RPBE run on Ti at the Σ3 (112)[1-10] symmetric tilt grain boundary in fcc Al, one solute atom per 0.78 nm² (remark: the same calculation in r2SCAN missed its lab check; may depend on the cell's size) finished: segregation energy from a substitutional site in bulk Al (negative if bound) (most stable site) = -0.12 eV